DFT results

| formula | space group | system | functional | shortest Zr–As bond length, q = +1 [angstrom] | distance of the Zr atom from the lattice site, charge +1 [angstrom] | shortest Zr–As bond length, q = 0 [angstrom] | distance of the Zr atom from the lattice site, charge 0 [angstrom] |
|---|---|---|---|---|---|---|---|
| ordered AlSb$_{0.75}$As$_{0.25}$ | P$\bar{4}$3m | zirconium incorporated on the aluminum sublattice, an ordered alloy | hybrid DFT (HSE06) | 2.62 | 0.13 | 2.65 | 0.19 |